Calculated properties

| crystal | space group | method | remark | maximum zone-center phonon frequency (no LO-TO splitting) [cm⁻¹] |
|---|---|---|---|---|
| orthorhombic MnFe$_{2}$Ni$_{3}$ | Pmmm | MACE-MPA-0 (machine-learned potential) | without LO-TO splitting | 254 |